r2SCAN predicts that iridium-193 Mössbauer spectra of BaSr4Ir (C2/m) has a quadrupole splitting (Ir) of -1.75 mm/s, a field gradient Vzz (Ir) of -11.2 ×10²¹ V/m² and a field gradient's asymmetry (Ir) of 0.26.